{"formula": "alpha-Ta2C", "sg": "P-3m1", "case": "Cr substituting for Ta, 1 in 18", "xc": "GGA-PBEsol", "substitutional energy [eV]": 1.44}
{"formula": "intermetallic NiAu6Cu5", "sg": "Immm", "xc": "EAM (force field)", "lowest q = 0 optical phonon frequency ν_opt (minus sign if imaginary) [cm⁻¹]": 56.03}
{"formula": "SrCaAl2O5", "sg": "Cm", "xc": "TPSSh", "remark": "doubtful: it includes the strain energy of another functional's geometry", "E_mix (ref. Ca2Al2O5 and Sr2Al2O5, both Ima2) [meV per atom]": 13.08}
{"formula": "intermetallic Zr5Pt3", "sg": "P6_3/mcm", "case": "Hf replacing Zr (Hf_Zr) (8-fold site), 1-in-20 replacement", "xc": "HSE", "substitutional energy [eV]": 0.03}
{"formula": "Y2IrNi", "sg": "P21/m", "case": "(100) surface, 15.6 Å film", "xc": "optPBE-vdW", "vacuum work function [eV]": 3.02}
{"formula": "NbW3S2Se6", "sg": "Imm2", "xc": "HSE", "density of electronic states g(E) within roughly 0.4 eV on either side of the Fermi level [states/eV per atom]": 0.273}
{"formula": "intermetallic Ir3PtGa4", "sg": "P4/mmm", "case": "Hg replacing Ga (Hg_Ga) (14-fold site), 1-in-16 replacement", "xc": "SevenNet-l3i5 (machine-learned potential)", "substitutional energy [eV]": 1.95}
{"formula": "intermetallic Hf6FeIn2", "sg": "P-62m", "xc": "r²SCAN", "lattice parameter a [Å]": 8.000, "c-axis lattice parameter [Å]": 3.353}
{"formula": "Sc10As3Se3", "sg": "P-62m", "xc": "MS-PBEl", "density of electronic states g(E) within roughly 0.4 eV on either side of the Fermi level [states/eV per atom]": 0.666}
{"formula": "ordered Ga0.5Al0.5O", "sg": "R-3m", "case": "N replacing O (N_O), 1-in-14 replacement", "xc": "r²SCAN+D4", "substitutional energy [eV]": 4.70}
{"formula": "Hf3AlCN", "sg": "P-3m1", "case": "neutral Hf self-interstitial (Hf_i), calculated in a cell of 48 atoms", "xc": "HSE", "density of electronic states g(E) within roughly 0.4 eV on either side of the Fermi level [states/eV per atom]": 0.277}
{"formula": "intermetallic BaCa2Mg", "sg": "P4/mmm", "case": "(110) slab, 11.1 Å slab", "xc": "MS-PBEl", "vacuum work function [eV]": 2.51}